{"formula": "Fe2Rh5Ge", "sg": "Pbam", "xc": "Meep, on r2SCAN", "wire-grid polarisation extinction ratio for 248 nm light [dB]": 22.6, "WGP transmittance at 248 nm [%]": 47}
{"formula": "Ca2Pd3Al(20-25) surface", "sg": "R-3m", "xc": "r2SCAN", "surface energy [J/m^2]": 1.09}